MgAl₂S₄ (magnesium thioaluminate) (Imma) by DFT (r2SCAN) -> net spin moment 0.0 μB per atom
Ca₂Pd₂Sn intermetallic (C2/c) by r²SCAN+rVV10 -> net spin moment 0.0 μB per atom
Tb3Cu2Ge4 (C2/m) by DFT (r2SCAN) (remark: 4f moments left out) -> net spin moment 0.0 μB per atom
bismuth nickel oxide Bi₂NiO₆ (P4₂/mnm) by DFT (r2SCAN) -> net spin moment 0.0 μB per atom